First-principles data

formula, space group, theory, remark, result
Mn4SnC2As, #187, GGA-PBEsol, not the ground state, density 7.911 g/cm³; mean distance to the nearest neighbour 2.139 Å; lattice constant a 3.022 Å; lattice constant c 11.61 Å; mean distance from the Sn site to its 6 nearest neighbours 2.770 Å
ZnGaAlSe4, #82, MACE-MPA-0 (machine-learned potential), -, elastic constant C44 33.76 GPa; Poisson's ratio (Hill average) 0.257; longitudinal speed of sound in a polycrystal 4.044 km/s; transverse speed of sound in a polycrystal 2.311 km/s; elastic Debye temperature 261.0 K